When ordered Sn0.5Si0.5O2 [Cmmm] is calculated with rigid-ion Morse (force field) (remark: without LO-TO splitting), the highest zone-center phonon frequency is 939 cm-1. When WMoO6 [P21] is calculated with PET-MAD-S 1.6 (machine-learned potential) (remark: doubtful: this method may have relaxed the cell to another structure than the given one; without LO-TO splitting), the highest zone-center phonon frequency is 989 cm-1. When InGa3Se3S [P3m1] is calculated with PET-MAD-S 1.6+D3(BJ) (machine-learned potential) (remark: without LO-TO splitting), the highest zone-center phonon frequency is 316 cm-1. We ran PET-OMat-S (machine-learned potential) on TiTaGeSi3 [C222] (remark: without LO-TO splitting) and found that its highest zone-center phonon frequency is 392 cm-1. When Al2NP [R3m] (-3% biaxial strain in the (0001) plane) is calculated with LDA (remark: without LO-TO splitting), the highest zone-center phonon frequency is 654 cm-1. We ran SevenNet-l3i5 (machine-learned potential) on ThNi2Ge2 [I4/mmm] (+1.5% biaxial strain in the (001) plane) (remark: without LO-TO splitting) and found that its highest zone-center phonon frequency is 228 cm-1. We ran LDA on ordered Cd0.5Zn0.5Se [R3m] (remark: without LO-TO splitting) and found that its highest zone-center phonon frequency is 231 cm-1. When Ag5Br4F [I4/mmm] is calculated with SevenNet-0 (machine-learned potential) (remark: without LO-TO splitting), the highest zone-center phonon frequency is 185 cm-1.